DFT results

ZnIr<sub>2</sub>Y<sub>3</sub>Mg<sub>3</sub> in P31m, tantalum at the yttrium position, substituted fraction x = 1/9
functional: r2SCAN+rVV10
density of states within about 0.4 eV of the Fermi level: 0.630 states/eV per atom